First-principles data

## (001)-oriented intermetallic Pt4NiCu4 surface in I4/mmm, #139, 3.7 Å thick film
r²SCAN results
net moment: 0.25 μB per atom

## intermetallic RhCo4 in R-3m, #166
PET-OMat-S (machine-learned potential) results
remark: without LO-TO splitting
top optical phonon: 260 cm⁻¹